{"formula": "intermetallic WCo(10-10)", "sg": "R-3m, No. 166", "case": "3.9 Å thick film", "xc": "PBEsol", "average DOS within approximately ±0.2 eV of the Fermi level [states/eV per atom]": 1.179, "spin polarization near EF [%]": -13.91, "maximum local spin moment [μB]": 0.937}
{"formula": "intermetallic BaAg₂(11-20)", "sg": "P6/mmm, No. 191", "case": "9.6 Å thick film", "xc": "HSE06", "remark": "doubtful", "average DOS within approximately ±0.2 eV of the Fermi level [states/eV per atom]": 0.420}
{"formula": "intermetallic LaNi₂Ga(10-10)", "sg": "P6₃/mmc, No. 194", "case": "10.8 Å thick film", "xc": "PBEsol", "remark": "doubtful", "average DOS within approximately ±0.2 eV of the Fermi level [states/eV per atom]": 0.730}
{"formula": "intermetallic MgTaPt₂", "sg": "P4/mmm, No. 123", "xc": "PBEsol", "average DOS within approximately ±0.2 eV of the Fermi level [states/eV per atom]": 0.367, "mean magnitude of the group velocity on the Fermi surface [10⁵ m/s]": 6.459, "G_VRH [GPa]": 96.05, "Young's modulus E in the Hill approximation [GPa]": 244.4, "stiffness matrix element C11 [GPa]": 344.7, "stiffness matrix element C12 [GPa]": 81.35}
{"formula": "intermetallic UCuBi₂(100)", "sg": "P4/nmm, No. 129", "case": "9.0 Å thick film", "xc": "LDA", "remark": "not the ground state", "average DOS within approximately ±0.2 eV of the Fermi level [states/eV per atom]": 2.866, "spin polarization near EF [%]": 75.34, "maximum local spin moment [μB]": 2.146}
{"formula": "intermetallic HfTaNb", "sg": "P3m1, No. 156", "xc": "r2SCAN+SOC", "average DOS within approximately ±0.2 eV of the Fermi level [states/eV per atom]": 1.265, "mean magnitude of the group velocity on the Fermi surface [10⁵ m/s]": 3.088}
{"formula": "TaNi2Al", "sg": "Fm-3m", "xc": "PBEsol", "average DOS within approximately ±0.2 eV of the Fermi level [states/eV per atom]": 0.584, "mean magnitude of the group velocity on the Fermi surface [10⁵ m/s]": 3.508}
{"formula": "NbWGe₄ (niobium tungsten germanide)", "sg": "C2/m, No. 12", "case": "(100) surface plane, 12.5 Å thick film", "xc": "PBEsol", "average DOS within approximately ±0.2 eV of the Fermi level [states/eV per atom]": 0.593}
{"formula": "AgCuSb (silver copper antimonide)", "sg": "P4/nmm, No. 129", "case": "(100) surface plane, 12.5 Å thick film", "xc": "WC", "average DOS within approximately ±0.2 eV of the Fermi level [states/eV per atom]": 0.350}
{"formula": "intermetallic CaLa₂Pt₂(100)", "sg": "P4/mbm, No. 127", "case": "7.9 Å thick film", "xc": "HSE06", "average DOS within approximately ±0.2 eV of the Fermi level [states/eV per atom]": 0.697}
{"formula": "CaMgSb₂ (calcium magnesium antimonide)", "case": "(100) thin film, film thickness ca. 9 Å, Miller indices {100} in the underlying tetragonal lattice, Li substitution at the outermost Mg positions", "xc": "LDA", "average DOS within approximately ±0.2 eV of the Fermi level [states/eV per atom]": 0.467}
{"formula": "Sc₄Ga₂O (scandium gallium oxide)", "case": "(100) thin film, with a thickness of about 8 Å, orientation given in the ordered crystal's own axes", "xc": "r2SCAN-L", "average DOS within approximately ±0.2 eV of the Fermi level [states/eV per atom]": 0.781}
{"formula": "intermetallic HfTi₂Al₂", "case": "(100) thin film, with a thickness of about 7 Å, orientation given in the ordered crystal's own axes", "xc": "LDA", "average DOS within approximately ±0.2 eV of the Fermi level [states/eV per atom]": 1.315}
{"formula": "VO (vanadium oxide)", "sg": "P4/nmm, No. 129", "case": "(001) surface plane, 4.5 Å thick film", "xc": "r2SCAN", "average DOS within approximately ±0.2 eV of the Fermi level [states/eV per atom]": 0.570, "spin polarization near EF [%]": 58.18, "maximum local spin moment [μB]": 2.081}
{"formula": "intermetallic TaNbAu₂(010)", "sg": "Cmm2, No. 35", "case": "6.3 Å thick film", "xc": "optB88-vdW", "average DOS within approximately ±0.2 eV of the Fermi level [states/eV per atom]": 0.742}
{"formula": "Ba3Al2GeSi", "case": "(100) film, about 11 Å thick (on the ordered crystal's own axes)", "xc": "r2SCAN", "average DOS within approximately ±0.2 eV of the Fermi level [states/eV per atom]": 0.827}
{"formula": "HfNb2CN2", "sg": "I4mm", "case": "(110) surface, 8.9 Å film", "xc": "rev-vdW-DF2", "average DOS within approximately ±0.2 eV of the Fermi level [states/eV per atom]": 0.379}
{"formula": "Ba2SnBi2", "sg": "Immm", "xc": "HISS", "average DOS within approximately ±0.2 eV of the Fermi level [states/eV per atom]": 0.326}
{"formula": "LuCuAs₂ (lutetium copper arsenide)", "sg": "P4/nmm, No. 129", "case": "(100) surface plane, 9.5 Å thick film", "xc": "rev-vdW-DF2", "average DOS within approximately ±0.2 eV of the Fermi level [states/eV per atom]": 0.338}
{"formula": "LaRuPdSi₂ (lanthanum ruthenium palladium silicide)", "sg": "I-4m2, No. 119", "xc": "r2SCAN+SOC", "average DOS within approximately ±0.2 eV of the Fermi level [states/eV per atom]": 0.492}
{"formula": "LaAgPb", "sg": "P63mc", "case": "(11-20) surface, 9.7 Å film", "xc": "LDA", "average DOS within approximately ±0.2 eV of the Fermi level [states/eV per atom]": 0.357}
{"formula": "Mg2YIn3", "sg": "Cmmm", "case": "(100) surface, 6.8 Å film", "xc": "r2SCAN", "remark": "doubtful", "average DOS within approximately ±0.2 eV of the Fermi level [states/eV per atom]": 0.549}
{"formula": "MgMnRhPt", "sg": "F-43m", "xc": "TASK", "average DOS within approximately ±0.2 eV of the Fermi level [states/eV per atom]": 0.283, "mean magnitude of the group velocity on the Fermi surface [10⁵ m/s]": 8.184, "spin polarization near EF [%]": -2.93, "maximum local spin moment [μB]": 4.177}
{"formula": "Sc₈Te (scandium telluride)", "sg": "P-62m, No. 189", "case": "(10-10) surface plane, 21.7 Å thick film", "xc": "PBEsol", "average DOS within approximately ±0.2 eV of the Fermi level [states/eV per atom]": 1.358}
{"formula": "intermetallic FeZn₂(001)", "sg": "Cmcm, No. 63", "case": "6.3 Å thick film", "xc": "r2SCAN+rVV10", "average DOS within approximately ±0.2 eV of the Fermi level [states/eV per atom]": 0.559, "maximum local spin moment [μB]": 2.995}
{"formula": "CaRuCuSi₂ (calcium ruthenium copper silicide)", "sg": "I-4m2, No. 119", "case": "(100) surface plane, 11.9 Å thick film", "xc": "PBEsol", "average DOS within approximately ±0.2 eV of the Fermi level [states/eV per atom]": 0.518}
{"formula": "YbAu₂Si₂ (ytterbium gold silicide)", "sg": "I4/mmm, No. 139", "case": "(100) surface plane, 8.5 Å thick film", "xc": "HSE03", "remark": "doubtful", "average DOS within approximately ±0.2 eV of the Fermi level [states/eV per atom]": 0.297}
{"formula": "Ti₆Ga₂C (titanium gallium carbide)", "sg": "Fm-3m, No. 225", "case": "(111) surface plane, 9.4 Å thick film", "xc": "r2SCAN", "average DOS within approximately ±0.2 eV of the Fermi level [states/eV per atom]": 0.729, "spin polarization near EF [%]": -13.61, "maximum local spin moment [μB]": 0.867}
{"formula": "MoCo₃Si₅ (molybdenum cobalt silicide)", "sg": "P3m1, No. 156", "xc": "LDA", "average DOS within approximately ±0.2 eV of the Fermi level [states/eV per atom]": 0.228}
{"formula": "CoCrP₂ (cobalt chromium phosphide)", "sg": "P2₁/m, No. 11", "case": "(001) surface plane, 17.3 Å thick film", "xc": "N12", "average DOS within approximately ±0.2 eV of the Fermi level [states/eV per atom]": 0.799}
{"formula": "Pd2Au3In2", "case": "(100) film, about 9 Å thick (on the ordered crystal's own axes)", "xc": "PBEsol", "remark": "doubtful", "average DOS within approximately ±0.2 eV of the Fermi level [states/eV per atom]": 0.421}
{"formula": "CrTaC₂ (chromium tantalum carbide)", "sg": "P4/mmm, No. 123", "xc": "LDA", "average DOS within approximately ±0.2 eV of the Fermi level [states/eV per atom]": 0.796, "mean magnitude of the group velocity on the Fermi surface [10⁵ m/s]": 2.769, "spin polarization near EF [%]": 44.21, "maximum local spin moment [μB]": 1.470}